Computed values

compound & space group & system & functional & result \\
\hline
PtNiAl$_2$ & I-4m2, #119 & zinc incorporated on the platinum sublattice (ZnPt), 1 out of 9 & r2SCAN+rVV10 & substitution energy E$_{sub}$ 1.71 eV \\
LaScZn$_4$ & F-43m, #216 & - & vdW-DF2 & electronic DOS in a window of about ±0.4 eV centered on the Fermi energy 0.703 states/eV per atom \\
Rb2N3I & P4/mbm & Ge substituting for N (5-fold site), 1 in 12 & DFT-HSE06 & substitution energy E$_{sub}$ 2.48 eV \\
GdCu & - & (110) film, ~12 Å thick, outermost Cu replaced by In & DFT-r2SCAN & electronic DOS in a window of about ±0.2 eV centered on the Fermi energy 0.656 states/eV per atom; degree of spin polarisation around E$_F$ 27.05 %; max. atomic spin moment m$_s$ 7.366 Bohr magnetons \\
AgVF$_6$ & C2/m, #12 & (1 0 0) slab, 3.9-Å-thick slab & DFT-PBEsol & surface energy σ 0.10 J/m2 \\
Ge$_3$Sn$_4$Si & I-42m, #121 & - & GFN1-xTB (tight binding) & mean atomic volume 28.1 Å3/atom \\
aluminum monophosphide & P4$_2$/mnm, #136 & (0 0 1) slab, 11.7-Å-thick slab & rSCAN & ionisation energy 5.90 eV \\
wolframite-type gallium orthotantalate & P2/c, #13 & chromium incorporated on the tantalum sublattice (CrTa), 1 out of 8 & DFT-r2SCAN & total spin magnetic moment of the cell 1 Bohr magnetons; max. atomic spin moment m$_s$ 0.932 Bohr magnetons \\